{"compound": "tetragonal Bi1 Pd4 Sb3 Sr2", "space_group": "P-4m2, no. 115", "method": "DFT-r2SCAN", "field gradient Vzz (Sr) [×10²¹ V/m²]": 1.29, "field gradient's asymmetry (Sr)": 0.18, "quadrupole coupling size (Sr) [MHz]": 9.54, "highest NQR line (Sr) [MHz]": 1.59, "field gradient Vzz (Bi) [×10²¹ V/m²]": -54.2, "field gradient's asymmetry (Bi)": 0.00}
{"compound": "monoclinic As2 Mg1 O8 Zn2", "space_group": "P21/c, no. 14", "method": "DFT-r2SCAN", "field gradient Vzz (Mg) [×10²¹ V/m²]": -1.38, "field gradient's asymmetry (Mg)": 0.29, "quadrupole coupling size (Mg) [MHz]": 6.63, "highest NQR line (Mg) [MHz]": 1.96, "field gradient Vzz (Zn) [×10²¹ V/m²]": 3.88, "field gradient's asymmetry (Zn)": 0.64}
{"compound": "monoclinic C7H4ClFO", "space_group": "P21/c, no. 14", "method": "r²SCAN+rVV10", "field gradient Vzz (O) [×10²¹ V/m²]": -13.7, "field gradient's asymmetry (O)": 0.20, "quadrupole coupling size (O) [MHz]": 8.50, "highest NQR line (O) [MHz]": 2.53, "field gradient Vzz (Cl) [×10²¹ V/m²]": 28.9, "field gradient's asymmetry (Cl)": 0.28}
{"compound": "Li3YBi2S6", "space_group": "C2/m", "method": "DFT-r2SCAN", "field gradient Vzz (Y) [×10²¹ V/m²]": -0.26, "field gradient's asymmetry (Y)": 0.20, "field gradient Vzz (Bi) [×10²¹ V/m²]": 1.68, "field gradient's asymmetry (Bi)": 0.41, "quadrupole coupling size (Bi) [MHz]": 17.1, "highest NQR line (Bi) [MHz]": 2.81}
{"compound": "tetragonal Ni2 Si2 Yb1", "space_group": "I4/mmm, no. 139", "method": "DFT-r2SCAN", "field gradient Vzz (Ni) [×10²¹ V/m²]": -0.47, "field gradient's asymmetry (Ni)": 0.00, "quadrupole coupling size (Ni) [MHz]": 1.84, "highest NQR line (Ni) [MHz]": 0.919, "field gradient Vzz (Si) [×10²¹ V/m²]": 2.09, "field gradient's asymmetry (Si)": 0.00}
{"compound": "orthorhombic Co1 Sn2 Y1", "space_group": "Cmcm, no. 63", "method": "DFT-r2SCAN", "field gradient Vzz (Y) [×10²¹ V/m²]": -3.68, "field gradient's asymmetry (Y)": 0.76, "field gradient Vzz (Co) [×10²¹ V/m²]": 4.87, "field gradient's asymmetry (Co)": 1, "quadrupole coupling size (Co) [MHz]": 49.4, "highest NQR line (Co) [MHz]": 9.47}
{"compound": "tetragonal Br2 Cl4 K2 W1", "space_group": "I4/m, no. 87", "method": "r²SCAN+U+rVV10", "field gradient Vzz (K) [×10²¹ V/m²]": -0.116, "field gradient's asymmetry (K)": 0.00, "quadrupole coupling size (K) [MHz]": 0.169, "highest NQR line (K) [MHz]": 0.084, "field gradient Vzz (W) [×10²¹ V/m²]": -17.3, "field gradient's asymmetry (W)": 0.00}
{"compound": "orthorhombic ordered Hf0.5Zr0.5PS", "space_group": "Imm2, no. 44", "method": "DFT-r2SCAN", "field gradient Vzz (Hf) [×10²¹ V/m²]": -4.96, "field gradient's asymmetry (Hf)": 0.09, "quadrupole coupling size (Hf) [MHz]": 404, "highest NQR line (Hf) [MHz]": 86.6, "field gradient Vzz (Zr) [×10²¹ V/m²]": -1.98, "field gradient's asymmetry (Zr)": 0.31}